Simulation summary

An As-for-Al substitution (As_Al) in B3 AlP was studied in DD-RSH-CAM, where its shortest As–P bond length, q = +2 equals 2.35 Å, its off-centre displacement of the As atom at charge +2 equals 0.02 Å, its shortest As–P bond length, q = +1 equals 2.40 Å and its off-centre displacement of the As atom at charge +1 equals 0.03 Å.